Computed values

Q: What does HSE06 give for orthorhombic strontium silver gallium germanide SrAg2GaGe (Imm2, No. 44) (lattice parameters set to SrZn2GaGe values)?
A: The calculated band gap is 0.00 eV.

Q: What does WC give for Rb2AuCuSe2 (C2/m) (-1% uniaxial strain along [100])?
A: The calculated band gap is 1.35 eV.

Q: What does r2SCAN+rVV10 give for hexagonal SrPd5 intermetallic (P6/mmm, No. 191)?
A: The calculated band gap is 0.00 eV.

Q: What does HSE06 give for WTiS2Se2 (R3m) (on the lattice of WSnS2Se2)?
A: The calculated band gap is 0.00 eV.

Task: estimate the r2SCAN+SOC result for tetragonal LaYPd2 intermetallic (P4/mmm, No. 123).
Answer: calculated band gap 0.00 eV

Task: estimate the MS2 result for orthorhombic VMo intermetallic (Cmm2, No. 35).
Answer: calculated band gap 0.00 eV

Q: What does HSE06 give for tetragonal Ga2AlPAs2 (I-4m2, No. 119)?
A: The calculated band gap is 2.13 eV.

Task: estimate the r2SCAN result for rhombohedral AlGa2As2Sb5 (R3m, No. 160).
Answer: calculated band gap 0.00 eV

Q: What does TM give for MgTiIrGa (F-43m)?
A: The calculated band gap is 1.13 eV.

Q: What does DD-r2SCANH give for monoclinic cesium rubidium iridium oxide CsRb2Ir3O6 (Cm, No. 8)?
A: The calculated band gap is 3.61 eV.

Q: What does r2SCAN give for hexagonal Tl3AsO4 (P6_3, No. 173)?
A: The calculated band gap is 2.88 eV.

Task: estimate the DD-r2SCANH result for Ba2SnPbO6 (R3).
Answer: calculated band gap 4.17 eV